Simulation summary

According to r²SCAN, Ba1 In2 Pt1 Rh1 (P4/nmm) has an EFG tensor eigenvalue Vzz for Pt of -11.2 ×10²¹ V/m² and a quadrupole asymmetry parameter for platinum of 0.00. At the r2SCAN+SOC level, Br6 Ca1 K1 V1 (C2/c) shows a MCA constant of 0.011 MJ/m³ and a magnetic anisotropy energy (MAE) of 0.021 meV per magnetic atom. At the r²SCAN level, Y2AuAl (Amm2) shows an EFG tensor eigenvalue Vzz for Au of 32.5 ×10²¹ V/m², a quadrupole asymmetry parameter for gold of 0.03, an abs(CQ) for Au of 430 MHz and a highest zero-field quadrupole resonance frequency of the Au nuclei of 215 MHz. According to r²SCAN, Au1 Ni1 S2 (P63/mmc) has an EFG tensor eigenvalue Vzz for Au of -45.1 ×10²¹ V/m² and a quadrupole asymmetry parameter for gold of 0.00. At the r2SCAN+SOC level, Bi3SbSe6 (P21/m) (remark: The undoped crystal's own electrons and holes change the coefficient by 10 μV/K or more up to 10¹⁸ per cm³ at 600 K and up to 10¹⁹ at 900 K, and the second set's often at heavier doping and lower temperature too. Those values, of which some even have their sign reversed, hang on the gap, and on giving electrons and holes the same relaxation time. r2SCAN usually makes a gap too narrow. HSE06 gives these bands a gap of 0.86 eV) shows a thermopower of the undoped material at 300 K assuming DOS-proportional scattering of -1024 μV/K. At the r2SCAN+SOC level, Mn2 Rh1 Zr3 (P4/mmm) shows a MCA constant of 0.19 MJ/m³ and a magnetic anisotropy energy (MAE) of 0.064 meV per magnetic atom. According to DD-RSH-CAM, the Se_As defect in As3 Ge1 Si2 (C2/m) (site multiplicity 4, Wyckoff letter i, coordinates 0.04, 0, 0.33) has a (1+/0) thermodynamic transition level above the valence band edge of 1.18 eV, a donor ionization energy (1+/0) of 0.11 eV, an acceptor ionization energy (0/1-) of 1.23 eV and a (0/1-) thermodynamic transition level below the conduction band edge of 0.06 eV. According to r2SCAN+rVV10, Au2 F6 Pt1 (P21/c) has an EFG tensor eigenvalue Vzz for Au of 7.68 ×10²¹ V/m², a quadrupole asymmetry parameter for gold of 0.61, an abs(CQ) for Au of 102 MHz and a highest zero-field quadrupole resonance frequency of the Au nuclei of 53.8 MHz. At the r2SCAN+SOC level, Mn1 Ta1 Te4 (P-3m1) shows a MCA constant of -0.54 MJ/m³ and a magnetic anisotropy energy (MAE) of -0.56 meV per magnetic atom. At the r²SCAN level, the 197Au Mössbauer spectrum of Au1 Mg1 Y4 Zn2 (R-3m) shows a quadrupolar splitting for Au of 1.43 mm/s, an EFG tensor eigenvalue Vzz for Au of 13.5 ×10²¹ V/m² and a quadrupole asymmetry parameter for gold of 0.00. According to r²SCAN, the 193Ir Mössbauer spectrum of Ir1 La2 Sn3 (Cm) has a quadrupolar splitting for Ir of 1.96 mm/s, an EFG tensor eigenvalue Vzz for Ir of 11.1 ×10²¹ V/m² and a quadrupole asymmetry parameter for iridium of 0.97. According to r²SCAN, BaCaP4O12 (P21/c) (at 300 K) has a 50% thermal conductivity accumulation frequency at 100 nm grain size of 53 cm-1. According to r2SCAN+SOC, VNiPt6 (P4/mmm) has a MCA constant of 1.85 MJ/m³ and a magnetic anisotropy energy (MAE) of 0.67 meV per magnetic atom. According to r²SCAN, Sc6Fe2Co (Immm) has a Weiss temperature θW of 739 K. At the HSE06+SOC level, Cu1 F1 Nb2 O6 Sr1 (I-4m2) shows an intrinsic carrier conc. (T = 600 K) of 1.8e+15 cm⁻³. According to r2SCAN with HSE06 band edges, the Cu_Zr defect in polar orthorhombic zirconia (under the most favorable growth conditions for the defect) (remark: further charges may be stable) has a formation energy at the VBM for charge state +3 of 0.35 eV.